{"compound": "Al atom occupying an Ta site in amorphous Ta2N", "system": "averaged over sites", "method": "r2SCAN", "remark": "not checked against measurements; a learned potential made the glass; sites were chosen for an easy hop of the host's atom", "binding energy with an adjacent tantalum vacancy, positive when binding is favorable [eV]": 0.03, "vacancy-mediated migration barrier into an adjacent Ta vacancy [eV]": 0.43, "ΔQ relative to Ta self-diffusion (ΔEm − Eb, vacancy mechanism, Eb > 0 for attraction) [eV]": -0.39}
{"compound": "gas-phase dissociation RhCp(CO)(NCMe)⁻ (rearranged) → Rh(CO)(NCMe)⁻ + Cp", "system": "NCMe: acetonitrile", "method": "ωB97M-V//ωB97X-D3(BJ)", "remark": "not checked against measurements", "0 K dissociation energy [eV]": 3.07}
{"compound": "amorphous ternary oxide containing indium and zinc in a mole ratio of 1 to 1", "system": "H atom (neighbours In at 1.80 Å (which has 4 O); nearest O at 2.47 and 2.69 Å) at interstitial H (charge -1; as H on metal; nearest metals In at 1.8 Å, Zn at 2.3 Å, Zn at 2.7 Å, Zn at 2.9 Å and Zn at 3.0 Å)", "method": "LAK on r2SCAN geometries", "remark": "such values missed their lab check, which had only other elements; a learned potential made the glass; usually not the lowest form at this charge; includes a lasting rearrangement of the glass", "C_Q(²H) [MHz]": 0.052, "asymmetry ηQ of the quadrupole coupling tensor": 0.01}
{"compound": "single H2O molecule on a suspended graphene membrane with one hydrogen-passivated pore (six atoms of one ring removed, 6 edge sites, one H per site)", "method": "transition-state theory on RPBE-D3(0) on r2SCAN+rVV10 geometries", "remark": "not checked against measurements; rough, by a factor of ten or more; no tunnelling", "base-10 logarithm of the membrane-crossing rate per opening in s⁻¹ from the gas phase at 1 bar and 25 °C": -12.1, "base-10 logarithm of the membrane-crossing rate per opening in s⁻¹ from the gas phase at 1 bar and 400 °C": -2.6}
{"compound": "one Ta atom on free-standing pristine monolayer 1T-SnS2", "method": "RPBE on r2SCAN+rVV10 geometries", "remark": "the same calculation in r2SCAN+rVV10 missed its lab check; may not be converged", "transition-state energy relative to the isolated atom, for passage through the sheet [eV]": -4.75}
{"compound": "lanthanum-doped wurtzite ZnO (4.17% of the cation sites) with 2.08% compensating cation vacancies", "system": "zero external stress, random alloy modelled by one Zn45La2O48 SQS", "method": "LDA", "remark": "not checked against measurements", "lattice parameter a [angstrom]": 3.199, "lattice constant c [angstrom]": 5.190}
{"compound": "O-precovered Ru(0001) (3.9 O per nm²) with adsorbed RuO", "system": "1.02 nm² surface supercell", "method": "r2SCAN+rVV10//rev-vdW-DF2", "remark": "the same calculation in rev-vdW-DF2 missed its lab check on clean surfaces", "ΔEf (vs. Ru(s), H2O(g), H2(g)) [eV]": 2.16, "ΔΔE_ads vs. clean surface (positive = weaker binding) [eV]": 0.85}
{"compound": "wurtzite OZn", "space_group": "#186", "system": "V_Zn–Cu_Zn, charge -1, spin 1, about Cs symmetry, nucleus: Cu with 4 O at 1.82 to 1.93 Å, part of the defect and with the most spin", "method": "PBEsol on HSE06 geometries", "remark": "transition-metal guests' couplings missed their lab check; much of the isotropic part may be the PAW potential's error; the orbital term is left out, and may be large", "A_iso(⁶³Cu) [MHz]": -111}
{"compound": "cleavage of the NiH–Br bond in gas-phase NiHBr", "method": "B2GP-PLYP-D3(BJ)//ωB97X-D3(BJ)", "remark": "not checked against measurements; spin-contaminated", "energy required to break the bond at T = 0 K [eV]": 3.22}
{"compound": "amorphous SiO2 network averaging 1/6 OH group per Si atom (model stoichiometry Si36O75H6)", "system": "one Xe atom, guest in the most stable position of one cell, its centre 3.24 Å from the nearest atom of the empty glass, nearest guest–host pair Xe–O at 3.29 Å", "method": "PBE0-D3(BJ) on r2SCAN+rVV10 geometries", "remark": "not checked against measurements; the glass is a bond-switching model", "energy of solution from the gas phase (negative if energetically favourable) [eV]": -0.32}
{"compound": "Si(100)-(2×1) with two H per dimer, one on each dimer atom", "system": "reaction Si-H* + HfCp2Cl2 → Si-Cl* + HfH(C5H5)2Cl (HfCp2Cl2 = dichlorobis(cyclopentadienyl)hafnium), supercell area 1.18 nm², p_gas = 10 Pa", "method": "transition-state theory on ωB97M-V//r2SCAN+rVV10", "remark": "r2SCAN+rVV10 missed its lab check on sticking probabilities", "Arrhenius activation energy referenced to the adsorbed state at 250 °C [eV]": 1.40, "decadic logarithm of the rate coefficient in s⁻¹ for reaction out of the adsorbed state at 250 °C": -1.3, "log10 of the rate constant of the reverse reaction in s⁻¹ at 250 °C": 6.6, "base-10 logarithm of the reactive sticking coefficient, 250 °C": -12.8}
{"compound": "B diffusion in Mo toward the stepped (321) surface", "system": "1.8 B nm⁻², initial state: lowest-energy site 2.15–4.3 Å deep, final state: lowest-energy site ≤ 2.15 Å deep", "method": "rev-vdW-DF2 + harmonic transition-state theory", "remark": "not checked against measurements", "log₁₀[k(200 °C)/s⁻¹]": 0.0, "log₁₀[k(300 °C)/s⁻¹]": 2.3, "log₁₀[k(400 °C)/s⁻¹]": 3.9}
{"compound": "Σ75 (7-51)[11-2] symmetric tilt grain boundary in rock-salt MgO", "method": "r2SCAN", "r_void,max (void center to nearest nucleus) [angstrom]": 2.19}
{"compound": "F_O in amorphous In-Ga-Zn-O (In:Ga:Zn = 5:1:3)", "system": "nearest neighbors of the original O atom: Zn (1.99 Å), In (2.08 Å), Zn (2.12 Å), In (2.19 Å)", "method": "DD-PBE0", "remark": "a learned potential made the glass; not checked against measurements; one site in one model; may include the glass's own relaxation", "(+/−) charge transition level below the CBM [eV]": -0.50}
{"compound": "pristine W(110)", "system": "tetrakis(dimethylamido)hafnium adsorbed on a full inhibitor layer of chlorotrimethylsilane (bound by SiMe3Cl → SiC3H9* + Cl*; 2.0 per nm²), 1.48 nm² surface unit cell", "method": "transition-state theory on optB88-vdW//r2SCAN+rVV10", "remark": "not checked against measurements; the inhibitors move aside, over an unknown barrier; with estimated vibrations", "Arrhenius parameter Ea of molecular desorption at 250 °C [eV]": 1.02, "common logarithm of k_des in s⁻¹ for the molecularly adsorbed species leaving intact at 150 °C": 6.9, "common logarithm of k_des in s⁻¹ for the molecularly adsorbed species leaving intact at 250 °C": 9.2, "common logarithm of k_des in s⁻¹ for the molecularly adsorbed species leaving intact at 350 °C": 10.8}
{"compound": "wurtzite Ga0.75Sc0.25N doped with 8.33% La on the cation sites", "system": "zero stress, single Ga32Sc12La4N48 SQS, monodomain state", "method": "PBEsol", "remark": "not checked against measurements", "e33 [C/m2]": 1.89, "e31 [C/m2]": -0.54, "e15 [C/m2]": -0.37, "effective e31 of a clamped film [C/m2]": -1.51}
{"compound": "amorphous HfO2 film surface with an areal OH density of 6.7/nm²", "system": "reaction O-[C6H11]* + Hf(NMe2)4 → O-Hf(NMe2)3* + [C6H11]NMe2 (Hf(NMe2)4 = tetrakis(dimethylamido)hafnium) at a full inhibitor layer of 3-hexyne (bound by hexyne + H* → C6H11*; 2.5 per nm²), 1.19 nm² surface unit cell", "method": "ωB97M-V//r2SCAN+rVV10", "remark": "not checked against measurements; one patch of a glass that a learned potential made", "reaction energy to the adsorbed products, relative to the separated reactants [eV]": -1.08}
{"compound": "interstitial O in non-crystalline Ga-Zn oxide of metal ratio Ga:Zn = 1:1", "system": "at a site where it rests at charge 0 as a peroxide ion, with O bonded to Ga at 1.98 Å, Zn at 2.15 Å, and O bonded to Ga at 1.92 Å, Zn at 1.98 Å, Zn at 2.15 Å", "method": "r2SCAN", "remark": "a learned potential made the glass; not checked against measurements, and a related check on crystals missed; the RPA puts such levels lower in energy; one site in one model", "(0/2−) charge transition level below the CBM [eV]": 1.07}
{"compound": "gaseous FSO3H", "system": "name: fluorosulfonic acid", "method": "ωB97M-V without VV10//ωB97X-D3(BJ)", "electric dipole moment [D]": 2.92}
{"compound": "the gas-phase dissociation MoCl3I⁺ → MoCl2I⁺ + Cl", "method": "ωB97M-V//ωB97X-D3(BJ)", "remark": "not checked against measurements", "0 K dissociation energy [eV]": 3.48}
{"compound": "fluorite-type PtSn2", "space_group": "Fm-3m", "method": "r2SCAN + Boltzmann transport with electron-phonon scattering", "remark": "this method missed its lab check on Hall coefficients for a constant mean free path", "ordinary low-field Hall coefficient RH at 295 K (negative for electrons) [×10⁻¹⁰ m³/C]": 2.47, "μ_Hall (T = 295 K, e-ph scattering only) [cm²/Vs]": 21}
{"compound": "polar o-Hf0.5Zr0.5O2 with 3.12% of the cations replaced by Mg and 1.56% of the O sites left vacant as compensation", "system": "(111) film, -2% biaxial strain, Zr16Hf15MgO63 SQS cell, homogeneous polarization switching with polar and spacer layers interchanged", "method": "HSE06 on r2SCAN+rVV10 geometries", "remark": "not checked against measurements", "polarisation switching barrier [meV per formula unit]": 40.3}
{"compound": "Ti(HI)(NH)I3 adsorbed on the N/Ti-terminated TiN(100) surface", "method": "rev-vdW-DF2", "remark": "this method missed its lab check", "formation energy w.r.t. Ti(s) + HI(g) + NH3(g) + H2(g) [eV]": -7.57}
{"compound": "S⁻ formation from gas-phase SeS2⁻ by neutral loss of SeS", "method": "ωB97M-V//ωB97X-D3(BJ)", "remark": "not checked against measurements", "0 K dissociation energy [eV]": 2.85}